First-principles data

bare (111)-oriented copper surface, surface Cu atom (bonded to 9 Cu, and to Cl of the adsorbate; level with the adsorbate-free surface's top heavy atom; one of 8 alike) beside reacted PCl3 (split into P (on Cu) and 3 × Cl (on Cu)), adsorbed at a surface density of 1.14 × 10¹⁴ per cm²; r2SCAN ΔSCF on r2SCAN+rVV10 geometries (remark: its lab check passed, but had no case like this; other products may be lower); Fermi-referenced Cu 2p3/2 XPS binding energy calibrated to a single measured peak: 932.59 eV; Cu 2p3/2 chemical shift referenced to the substrate's own Cu 2p3/2 line: -0.22 eV; ΔBE_initial(Cu 2p3/2) vs. substrate peak: -0.37 eV; Cu 2p3/2 final-state shift vs. the substrate line: 0.15 eV